First-principles data

GGA-PBEsol gives Te_I (5-fold site) in tetragonal K2PtI6 in No. 128 (site fraction 1/24) (remark: doubtful) an average distance from the dopant site to its nearest neighbor of 2.644 Å. optPBE-vdW predicts that Ge3Si6C in R3m has a N(E) within ~0.2 eV of EF of 0.069 states/eV per atom. DFT-LDA predicts that Li_S in rhombohedral GaS in No. 166 (site fraction 1/14) (remark: doubtful: the moment doesn't fit the electron count, so bands are partly filled on this k-mesh) has a cell spin magnetic moment of 0.615 μ_B and a largest atomic spin magnetic moment of 0.044 μ_B. HSE predicts that neutral V_Sn (next to 4 Si) in trigonal Sn2Si9C in No. 156 (36-atom cell, chemical potentials of the pure elements) (remark: doubtful: it includes the strain energy of another functional's geometry) has a defect formation enthalpy ΔHf of 1.49 eV. HSE predicts that a (010)-oriented surface of monoclinic Ca6S5 in No. 12 (11.9 Å thick) has a VBM depth below vacuum of 3.46 eV. rVV10 gives monoclinic SnI2 in No. 12 an average volume per atom of 39.3 Å³/atom. PET-OMAD-S (machine-learned potential) gives hexagonal TaTi3Cu3 in No. 183 a Hill shear modulus of 63.17 GPa, a modulus of elasticity (Hill average) of 164.4 GPa, a highest Gamma-point phonon wavenumber of the calculated cell of 303.1 cm^-1, a ΔE_mix vs. P6/mmm Ta4Cu3 and P6/mmm Ti4Cu3 of 6.194 meV per atom, a Poisson's ratio (Hill) of 0.301 and a polycrystalline longitudinal sound velocity of 5.095 km s⁻¹. MS1 gives a sheet of MoSSe in R3m (2 layers) (remark: doubtful) a VBM depth below vacuum of 4.81 eV.